Simulation summary

Q: What does SevenNet-l3i5 (machine-learned potential) give for Bi<sub>3</sub>AsO<sub>7</sub> [P-1] (-0.5% isotropic strain within the (001) plane)?
A: The energy relative to the unstrained structure is 0.319 meV/atom and the mean in-plane stress (negative in compression) is -0.703 GPa.

In the lab, FeCo (Pm-3m) shows an ordered moment of 2.9 μB (for Fe, ordered alloy, neutron diffraction and magnetometer).
Task: estimate the LDA result for α′-FeCo.
Answer: density of states N(E) averaged over approximately E<sub>F</sub> ± 0.2 eV 0.861 states/eV per atom, Fermi-surface average of v<sub>F</sub> 3.345 10⁵ m/s, spin polarization near the Fermi level -62.46 % and largest atomic spin magnetic moment 2.646 Bohr magnetons

Q: What does LDA give for TiSnPb<sub>2</sub>O<sub>6</sub> [P4/mmm]?
A: The E<sub>form</sub> is -2.19 eV per atom.

Q: What does PET-MAD-S 1.6 (machine-learned potential) give for Pd<sub>2</sub>SnLa [P4/mmm]?
A: The lowest ω<sub>opt</sub>(Γ) (< 0 if imaginary) is -43.28 cm^-1.

Task: estimate the PBEsol result for Ta<sub>5</sub>TiHf<sub>4</sub>Si<sub>6</sub> [P3].
Answer: density of states N(E) averaged over approximately E<sub>F</sub> ± 0.4 eV 0.672 states/eV per atom

Q: What does r²SCAN give for Nb<sub>2</sub>CN [Pmmn] (ε = +2% along [001], all other strain components zero)?
A: The density of states N(E) averaged over approximately E<sub>F</sub> ± 0.2 eV is 0.402 states/eV per atom.

Task: estimate the PBE0 result for Hf<sub>2</sub>LaRbO<sub>6</sub> [P4/mmm].
Answer: calculated band gap 5.58 eV

Q: What does PBE give for Hf<sub>3</sub>WSe<sub>2</sub>Te<sub>6</sub> [P3m1] (at the lattice parameters of WMo<sub>3</sub>Se<sub>2</sub>Te<sub>6</sub>)?
A: The density of states N(E) averaged over approximately E<sub>F</sub> ± 0.4 eV is 0.601 states/eV per atom.

Q: What does revPBE give for Ti<sub>2</sub>LiN<sub>3</sub> [Cmcm] (remark: doubtful: it includes the strain energy of another functional's geometry)?
A: The E<sub>form</sub> is -1.25 eV per atom.

Q: What does LDA give for a 2D form of Sn<sub>2</sub>MgO<sub>3</sub> (uniaxial strain ε<sub>xx</sub> = +2%, x ∥ shortest lattice vector)?
A: The calculated lowest direct band-gap energy E<sub>dir</sub> is 2.330 eV.

Task: estimate the PW91 result for Ag<sub>3</sub>Co [Pmm2] (+3% uniaxial strain parallel to [100]).
Answer: density of states N(E) averaged over approximately E<sub>F</sub> ± 0.2 eV 0.991 states/eV per atom, spin polarization near the Fermi level -74.97 % and largest atomic spin magnetic moment 1.779 Bohr magnetons

Task: estimate the PBEsol result for Cs<sub>2</sub>GeF<sub>6</sub> (caesium hexafluorogermanate) [Fm-3m].
Answer: E<sub>form</sub> -2.81 eV per atom